r2SCAN+rVV10 gives the reaction O-H* + MoO2Cl2 → O-MoO2Cl* + HCl at a full inhibitor layer of hexafluoroacetylacetone (enol) (bound by Hhfac + OH* → C5HO2F6* + H2O; 2.7 per nm²), less one molecule per cell, on OH-terminated amorphous Al₂O₃ (7.2 OH nm⁻²) (1.11 nm² of surface per supercell) (remark: one patch of a glass that a learned potential made; the slab has a lower form) a q_Bader of the reacting O atom at the transition state of -1.46 e, a q_Bader of the reacting H atom at the transition state of 0.56 e, a q_Bader of the reacting Mo atom at the transition state of 2.62 e and a q_Bader of the reacting Cl atom at the transition state of -0.67 e.

r2SCAN meta-GGA predicts that an O atom (bonded to 2 In and 2 Zn; 2.94 Å from the defect) at interstitial H (charge -1; as a hydroxyl; nearest metals Zn at 2.7 Å, In at 2.7 Å, In at 2.8 Å, Zn at 2.8 Å and In at 3.0 Å) in indium zinc oxide (amorphous, 1 In per 1 Zn) (remark: not checked against measurements; a learned potential made the glass; it may ionize in a larger cell; metals trap two of the electrons, and in HSE06 such forms are almost never as stable as charge +1; includes a lasting rearrangement of the glass; without the cell's charged background, about 0.2 eV higher per unit of positive charge; with the core hole its sign may differ) has an initial-state O 1s core-level shift (CLS) from the mean O binding energy in the defect-free film of 0.52 eV and a defect-induced initial-state shift in the O 1s binding energy of the same atom of 0.30 eV.

r2SCAN+rVV10//rev-vdW-DF2 predicts that cyclo[CCCHCHCHCH]/Mo₃Si(110) adsorption system (Si-terminated surface) (remark: the same calculation in rev-vdW-DF2 missed its lab check) has a ΔE_form (ref. CH₄(g) and H₂(g)) of 7.57 eV.

r2SCAN meta-GGA predicts that an In atom (bonded to 6 O; 2.72 Å from the defect) at interstitial H (charge +1; as a hydroxyl; nearest metals Ga at 2.3 Å, Ga at 2.6 Å, In at 2.7 Å, Ga at 2.9 Å and Ga at 3.1 Å) in amorphous InGaZnO4 of low density (4.75 g/cm³) (remark: such values missed their lab check, which had only other elements; a learned potential made the glass; includes a lasting rearrangement of the glass) has a ¹¹⁵In NQCC (C_Q) of -66 MHz and a quadrupolar asymmetry of 0.83.

HSE06-D3(BJ)//r2SCAN+rVV10 predicts that the reaction N-H* + MoO2Br2 → N-MoOBr2(OH)* on a-Si₃N₄ with 4.3 NH₂/nm² and 4.3 NH/nm² (1.16 nm² of surface per supercell) (remark: not checked against measurements; its edge-sharing tetrahedra may be unusually reactive; one patch of a glass that a learned potential made; the product is barely a minimum; the slab has a lower form) has a ΔE_rxn (separated reactants → adsorbed products) of -1.09 eV.

r2SCAN on HSE06 geometries predicts that Mg on Zr's site in monoclinic ZrO2 (space group P21/c) (charge -1, spin 1/2, about C1 symmetry, nucleus: O with 2 Zr at 1.99 to 2.02 Å and 1 Mg at 2.14 Å, 2.76 Å from the atom with the most spin) (remark: this charge is never the stable one; in a test radical the isotropic part was over 25% off the all-electron value) has an isotropic hyperfine parameter a for ¹⁷O of -6.00 MHz and an axial component of the ¹⁷O hyperfine tensor, (A∥ − A_iso)/2 of -6.51 MHz.

detailed balance with unit sticking on r2SCAN+rVV10//rev-vdW-DF2 predicts that an AlF₃ adsorbate on γ-phase TiAl(110) with Al termination (remark: the same calculation in rev-vdW-DF2 missed its lab check on binding energies; the slab's lower magnetic state isn't used) has a log10 of the rate constant for desorption in s⁻¹ at 200 °C of -9.0, a log10 of the rate constant for desorption in s⁻¹ at 300 °C of -4.6 and a log10 of the rate constant for desorption in s⁻¹ at 400 °C of -1.5.

r2SCAN with HSE06 band edges + a polaron self-interaction correction predicts that a Ge_Hf center in ordered Hf₀.₅Zr₀.₅O₂ (space group #65) (remark: the host's gap may be too narrow) has a charge-state transition level (+1/0) referenced to the VBM of 0.63 eV and a charge-state transition level (+1/0) under the CBM of 4.67 eV.